DFT results

NbNi8V (Pmmm, no. 47) / SevenNet-l3i5 (machine-learned potential) / B_0 200 GPa
MnNi6Zn (P-6m2, no. 187) / MACE-MPA-0 (machine-learned potential) / B_0 167 GPa
In4S3Si (P2/c, no. 13) / PBEsol / B_0 65 GPa
SnCd3Se4 (I4/mmm) / PET-OMat-S (machine-learned potential) / B_0 55 GPa